Computed values

According to DFT-HSE06, hexagonal Zn3Pt2Sc (P6/mmm) has a ΔH_f of -0.8 eV/atom.
According to rev-vdW-DF2, orthorhombic GaAl2Ag3Sc3Li3 (Imm2) (remark: doubtful: it includes the strain energy of another functional's geometry) has a ΔH_f of -0.4 eV/atom.